Computed values

When Co2VO5 in C2/c is calculated with r²SCAN+U, the bulk modulus is 128 GPa.
We ran r²SCAN+rVV10 on Na2BeS2 in Ibam and found that its bulk modulus is 43 GPa.
We ran r2SCAN on Al15Cu4GaLa5 in I4 and found that its bulk modulus is 84 GPa.
We ran r2SCAN on As3Mo4 in C2/m and found that its bulk modulus is 199 GPa.
When N4Ti3W in Pm-3m is calculated with r2SCAN, the bulk modulus is 322 GPa.
When V2GeAs in P21/m is calculated with r2SCAN, the bulk modulus is 92 GPa.
We ran r2SCAN on CoFe2O10V2Zn in Pmn2_1 and found that its bulk modulus is 118 GPa.
We ran r2SCAN on D03 Co3Fe and found that its bulk modulus is 204 GPa.